Simulation summary

Formula  Symmetry  System  Method  Result
monoclinic In₂GaAlN₄  Cm  (010) surface, 6.7 Å thick  HSE06@PBE  calculated lowest direct bandgap 1.968 eV
monoclinic W₂MoSi₆  C2/m  neutral missing Si atom (v_Si) (next to 3 Mo, 5 Si and 2 W), 27 atoms per supercell, pure elements as reference  PBE  formation enthalpy 2.63 eV
ScPtBi  F-43m  -  PW91  highest Γ-point phonon frequency of the simulation cell 219.4 cm^-1
monoclinic Sn₂Si₃Ge₅  Cm  neutral antisite Ge on the Si sublattice (Ge_Si) (site 1 of 2), 30 atoms per supercell, pure elements as reference  r²SCAN  formation enthalpy -0.07 eV